We ran r²SCAN on MoWCoNi4Cu [I4mm] and found that its net magnetic moment is 0.5 μB per atom.
When an atomically thin sheet of CrGaSe$_3$ [Cmc2$_1$] (2 layers) is calculated with SOGGA, the ionization potential is 5.5 eV.
We ran PET-MAD-S 1.6 (machine-learned potential) on a neutral vacant Zr site ($\mathrm{Vac_{Zr}}$) in ZrZn$_3$ [P6$_3$/mmc] (24-atom cell, Zn-rich) and found that its formation energy is 0.7 eV.
When TiNbMoAl$_5$ [P4/mmm] is calculated with GGA-PBEsol, the density of states within about 0.4 eV of the Fermi level is 0.623 states/eV per atom.